Simulation summary

compound, space group, functional, result
La2ThSnS6, P21/m, r2SCAN+rVV10, density ρ 5.48 g/cm3; cohesive energy 5.71 eV/atom
YFeN2, I-42d, r²SCAN, density ρ 5.11 g/cm3; cohesive energy 5.46 eV/atom
KCo2O4, C2/m, r²SCAN, density ρ 4.34 g/cm3; cohesive energy 4.53 eV/atom; electronic DOS g(EF) 0.26 per eV per atom
Zr3Co4Sn, I4/mmm, r²SCAN, density ρ 8.10 g/cm3; cohesive energy 5.24 eV/atom; electronic DOS g(EF) 0.347 per eV per atom